Computed values

Within r2SCAN, an O atom (bonded to 2 In and 2 Zn; 2.98 Å from the defect) at interstitial H (charge +1; as a hydroxyl; nearest metals In at 2.6 Å, In at 2.6 Å, Zn at 2.8 Å, In at 2.8 Å and Zn at 3.0 Å) in low-density amorphous InGaZnO₄ (4.75 g/cm³) (remark: such values missed their lab check; a learned potential made the glass) is found to have an oxygen-17 quadrupolar coupling C_Q of -1.73 MHz and a quadrupolar asymmetry parameter η_Q of 0.46.

Within LAK on r2SCAN geometries, an O atom (bonded to 3 In and 1 Ga; 3.96 Å from the defect) at interstitial H (charge +1; as a hydroxyl; nearest metals Ga at 2.6 Å, In at 2.6 Å, In at 2.6 Å, In at 3.0 Å and Zn at 3.2 Å) in amorphous In-Ga-Zn oxide (In:Ga:Zn = 3:1:1) (remark: such values missed their lab check; a learned potential made the glass; the sign means little, as η is near 1) is found to have an oxygen-17 quadrupolar coupling C_Q of -2.54 MHz.